First-principles data

Formula	Space group	Functional	Shear modulus [GPa]	Young's modulus [GPa]	Poisson ratio	Density [g/cm³]	Hydrostatic bulk modulus [GPa]	Universal anisotropy index
orthorhombic CoTi2Zr	Cmcm, No. 63	r²SCAN	40.9	111	0.35	6.09	125	1.7